Simulation summary

## SiH3N(C(CH3)(NCH3))(CH3)* → Me-amd* + SiH3* on the Ru(10-15) surface, Me-amd: N,N'-dimethylacetamidinate
optB88-vdW//rev-vdW-DF2 results
remark: the same calculation in rev-vdW-DF2 missed its lab check; it probably has a faster way to split; further bonds break past the saddle
transition-state energy relative to the adsorbed reactant: 0.87 eV
transition-state energy relative to the gas-phase reactant: -3.49 eV